formula  space group  system  theory  remark  γ_surf [J/m^2]
face-centered cubic Ir  -  (110) face, 5.5 Å slab  SevenNet-0 (machine-learned potential)  -  2.85
Ta2ZrN3  P-62m  (10-10) face, 9.2 Å slab  optB88-vdW  doubtful: it includes the strain energy of another functional's geometry  3.07